At the SCAN level, monoclinic Au4In4Sn3Sb [Pm, no. 6] (remark: doubtful: it includes the strain energy of another functional's geometry) shows an excess enthalpy over a mechanical mixture of Amm2 AuInSn and Amm2 AuInSb of 5.598 meV per atom.